First-principles data

| Formula | Space group | Method | Result |
|---|---|---|---|
| OsZn | R3̄m, no. 166 | r²SCAN | energy of formation 0.1 eV/atom |
| TlAl₃Te₆ | Pm, no. 6 | r²SCAN | energy of formation -0.3 eV/atom |
| Na₃NCl₆ | C2/m, no. 12 | r²SCAN | energy of formation -1.3 eV/atom |
| KYTe₂ | R3̄m, no. 166 | HSE | calculated band gap 2.0 eV |
| Ca₂Pd₂Ga | C2/c, no. 15 | r2SCAN+rVV10 | energy of formation -0.8 eV/atom |
| Cs2LiTlF6 | Fm-3m | HSE | calculated band gap 5.5 eV |
| KNaHgTe2 | P3m1 | r²SCAN | net moment 0.0 μB/atom |
| NiMnVO₄ | Imma, no. 74 | r2SCAN+U | calculated band gap 1.4 eV |